bare Co(0001), Br atom (in BrSi; bonded to Si) of reacted SiBr4 (split into BrSi (on Co) and 3 × Br (on Co)), coverage 1.19 per nm² by RPBE ΔSCF on r²SCAN+rVV10 geometries (remark: its lab check passed, but had no case like this; other products may be lower) → core-level Br 3d5/2 binding energy (from the Fermi level, calibrated to one measured line) 69.40 eV
bare W(110), Br atom (bonded to 3 W of the surface; one of 2 alike) of reacted Br2 (split into 2 × Br (on W)), coverage 0.88 per nm² by r²SCAN ΔSCF on r²SCAN+rVV10 geometries (remark: its lab check passed, but had no case like this; other products may be lower) → core-level Br 3d5/2 binding energy (from the Fermi level, calibrated to one measured line) 69.83 eV
clean Cu(111) surface, Br atom (in BrH2Si; bonded to Si, and to Cu of the surface) of reacted SiH2Br2 (split into BrH2Si (on Cu) and Br (on Cu)), coverage 1.14 per nm² by PBEsol ΔSCF on r²SCAN+rVV10 geometries (remark: its lab check passed, but had no case like this; other products may be lower) → core-level Br 3d5/2 binding energy (from the Fermi level, calibrated to one measured line) 69.10 eV
α-cristobalite SiO2(101) with 4.9 single silanols per nm², Br atom (in Br2Sb; bonded to Sb; one of 2 alike) of the adsorbed product of the step O-H* + SbBr3 → O-SbBr2* + HBr, coverage 0.61 per nm² by HSE06 ΔSCF on r²SCAN+rVV10 geometries (remark: its lab check passed, but had no case like this; the product may have lower forms; less sure, as electrons probably drifted into a level that the hole pulls down) → core-level Br 3d5/2 binding energy (from the vacuum level of the adsorbate-free surface, calibrated to one measured line) 74.91 eV